Simulation summary

At the r2SCAN+rVV10 level, a-Si-H (42 at.% H, balance Si, 1.881 g/cc) (remark: a learned potential made the glass; this method failed its lab check; its conductivities tend to be low) shows a kAF (T = 300 K) of 0.470 W/(m K) and a coefficient of thermal diffusivity at 300 K of 0.275 mm²/s. According to r2SCAN+rVV10, a-Ge0.2Te0.3Se0.25S0.25 (remark: a learned potential made the glass; this method failed its lab check; its conductivities tend to be low) has a kAF (T = 300 K) of 0.131 W/(m K) and a coefficient of thermal diffusivity at 300 K of 0.108 mm²/s. At the r2SCAN+rVV10 level, a-As0.39Se0.21S0.4 (remark: a learned potential made the glass; this method failed its lab check; its conductivities tend to be low) shows a kAF (T = 300 K) of 0.162 W/(m K) and a coefficient of thermal diffusivity at 300 K of 0.117 mm²/s. At the r2SCAN+rVV10 level, a-Sb0.11Te0.5Se0.39 (remark: a learned potential made the glass; this method failed its lab check; its conductivities tend to be low) shows a kAF (T = 300 K) of 0.151 W/(m K) and a coefficient of thermal diffusivity at 300 K of 0.124 mm²/s. According to r2SCAN+rVV10, amorphous Al2TiO5 (remark: a learned potential made the glass; this method failed its lab check; its conductivities tend to be low) has a kAF (T = 300 K) of 1.39 W/(m K) and a coefficient of thermal diffusivity at 300 K of 0.543 mm²/s. At the r2SCAN+rVV10 level, a-Ag0.05Sb0.25Te0.2Se0.5 (remark: a learned potential made the glass; this method failed its lab check; its conductivities tend to be low) shows a kAF (T = 300 K) of 0.163 W/(m K) and a coefficient of thermal diffusivity at 300 K of 0.124 mm²/s. At the r2SCAN+rVV10 level, a-Zr0.58Al0.37Ti0.05O1.815 (remark: a learned potential made the glass; this method failed its lab check; its conductivities tend to be low) shows a kAF (T = 300 K) of 1.09 W/(m K) and a coefficient of thermal diffusivity at 300 K of 0.435 mm²/s. At the r2SCAN+rVV10 level, a-Ge0.16Te0.22Se0.62 (remark: a learned potential made the glass; this method failed its lab check; its conductivities tend to be low) shows a kAF (T = 300 K) of 0.131 W/(m K) and a coefficient of thermal diffusivity at 300 K of 0.105 mm²/s. According to r2SCAN+rVV10, a-Ga0.61Si0.24In0.08Zn0.07O1.585 (remark: a learned potential made the glass; this method failed its lab check; its conductivities tend to be low) has a kAF (T = 300 K) of 0.703 W/(m K) and a coefficient of thermal diffusivity at 300 K of 0.304 mm²/s. According to r2SCAN+rVV10, amorphous Al79La16Ti5 oxide (remark: a learned potential made the glass; this method failed its lab check; its conductivities tend to be low) has a kAF (T = 300 K) of 1.15 W/(m K) and a coefficient of thermal diffusivity at 300 K of 0.480 mm²/s. According to r2SCAN+rVV10, a-Ga0.23La0.22Te0.55O1.775 (remark: a learned potential made the glass; this method failed its lab check; its conductivities tend to be low) has a kAF (T = 300 K) of 0.514 W/(m K) and a coefficient of thermal diffusivity at 300 K of 0.248 mm²/s. According to r2SCAN+rVV10, a-Si0.87Al0.13O1.935 (remark: a learned potential made the glass; the cells have voids; this method failed its lab check; its conductivities tend to be low) has a kAF (T = 300 K) of 0.934 W/(m K) and a coefficient of thermal diffusivity at 300 K of 0.551 mm²/s. According to r2SCAN+rVV10, amorphous Ga26S74 (remark: a learned potential made the glass; this method failed its lab check; its conductivities tend to be low) has a kAF (T = 300 K) of 0.199 W/(m K) and a coefficient of thermal diffusivity at 300 K of 0.135 mm²/s. According to r2SCAN+rVV10, a-Si0.79Al0.21O1.895 (remark: a learned potential made the glass; this method failed its lab check; its conductivities tend to be low) has a kAF (T = 300 K) of 0.923 W/(m K) and a coefficient of thermal diffusivity at 300 K of 0.534 mm²/s. According to r2SCAN+rVV10, a-LaAlOxNy (La:Al = 66:34, O:N = 84:16) (remark: a learned potential made the glass; this method failed its lab check; its conductivities tend to be low) has a kAF (T = 300 K) of 0.728 W/(m K) and a coefficient of thermal diffusivity at 300 K of 0.347 mm²/s. At the r2SCAN+rVV10 level, amorphous Zn35In33Ga32 oxide (remark: a learned potential made the glass; this method failed its lab check; its conductivities tend to be low) shows a kAF (T = 300 K) of 0.762 W/(m K) and a coefficient of thermal diffusivity at 300 K of 0.297 mm²/s.